a free neutral P atom, lowest spin-unrestricted state found | scalar-relativistic r2SCAN | net number of unpaired spins: 3 | highest occupied orbital energy: -6.68 eV
Li + Ca system (two neutral atoms in free space), lowest-lying state found, unrestricted orbitals | scalar-relativistic CCSD(T) (remark: unlike r2SCAN's) | number of excess majority-spin electrons at a distance of 1.6 Å: 1
Cl + As system (two neutral atoms in free space), lowest-lying state found, unrestricted orbitals | scalar-relativistic ωB97M-V (remark: unlike r2SCAN's) | number of excess majority-spin electrons at a distance of 0.3 Å: 0.00
K + Lu system (two neutral atoms in free space), lowest-lying state found, unrestricted orbitals | scalar-relativistic CCSD(T) (remark: unlike r2SCAN's) | number of excess majority-spin electrons at a distance of 1.1 Å: 2 | number of excess majority-spin electrons at a distance of 1.2 Å: 2 | number of excess majority-spin electrons at a distance of 1.3 Å: 2 | number of excess majority-spin electrons at a distance of 1.4 Å: 2
Cu + Hg system (two neutral atoms in free space), lowest-lying state found, unrestricted orbitals | scalar-relativistic r2SCAN | number of excess majority-spin electrons at a distance of 2.4 Å: 1
F + Cl system (two neutral atoms in free space), lowest-lying state found, unrestricted orbitals | scalar-relativistic CCSD(T) (remark: unlike r2SCAN's) | number of excess majority-spin electrons at a distance of 0.15 Å: 0.00 | number of excess majority-spin electrons at a distance of 0.2 Å: 0.00 | number of excess majority-spin electrons at a distance of 0.25 Å: 0.00 | number of excess majority-spin electrons at a distance of 0.3 Å: 0.00 | number of excess majority-spin electrons at a distance of 0.35 Å: 0.00
O + Lu system (two neutral atoms in free space), lowest-lying state found, unrestricted orbitals | scalar-relativistic r2SCAN | number of excess majority-spin electrons at a distance of 0.5 Å: 3 | number of excess majority-spin electrons at a distance of 0.6 Å: 3 | number of excess majority-spin electrons at a distance of 0.7 Å: 1 | number of excess majority-spin electrons at a distance of 0.8 Å: 1 | number of excess majority-spin electrons at a distance of 0.9 Å: 1 | number of excess majority-spin electrons at a distance of 1 Å: 1
an isolated pair of neutral Zn and Br atoms, lowest electronic state found, spin-unrestricted | scalar-relativistic r2SCAN | number of excess majority-spin electrons at a distance of 0.6 Å: 1 | number of excess majority-spin electrons at a distance of 0.7 Å: 1 | number of excess majority-spin electrons at a distance of 0.8 Å: 1 | number of excess majority-spin electrons at a distance of 0.9 Å: 1 | number of excess majority-spin electrons at a distance of 1 Å: 1 | number of excess majority-spin electrons at a distance of 1.1 Å: 1
Ga + Zr system (two neutral atoms in free space), lowest-lying state found, unrestricted orbitals | scalar-relativistic Hartree-Fock (remark: unlike r2SCAN's) | number of excess majority-spin electrons at a distance of 1.8 Å: 5
Y + I system (two neutral atoms in free space), lowest-lying state found, unrestricted orbitals | scalar-relativistic r2SCAN | number of excess majority-spin electrons at a distance of 0.8 Å: 0.00 | number of excess majority-spin electrons at a distance of 0.9 Å: 0.00 | number of excess majority-spin electrons at a distance of 1 Å: 0.00 | number of excess majority-spin electrons at a distance of 1.1 Å: 0.00 | number of excess majority-spin electrons at a distance of 1.2 Å: 2 | number of excess majority-spin electrons at a distance of 1.5 Å: 4
an isolated pair of neutral Nb and In atoms, lowest electronic state found, spin-unrestricted | scalar-relativistic Hartree-Fock (remark: unlike r2SCAN's) | number of excess majority-spin electrons at a distance of 1.1 Å: 4 | number of excess majority-spin electrons at a distance of 1.2 Å: 4 | number of excess majority-spin electrons at a distance of 1.3 Å: 4 | number of excess majority-spin electrons at a distance of 1.4 Å: 4 | number of excess majority-spin electrons at a distance of 1.5 Å: 4 | number of excess majority-spin electrons at a distance of 1.8 Å: 6
an isolated pair of neutral H and Mo atoms, lowest electronic state found, spin-unrestricted | scalar-relativistic r2SCAN | number of excess majority-spin electrons at a distance of 0.25 Å: 5 | number of excess majority-spin electrons at a distance of 0.3 Å: 5 | number of excess majority-spin electrons at a distance of 0.35 Å: 5 | number of excess majority-spin electrons at a distance of 0.4 Å: 5 | number of excess majority-spin electrons at a distance of 0.45 Å: 5 | number of excess majority-spin electrons at a distance of 0.5 Å: 5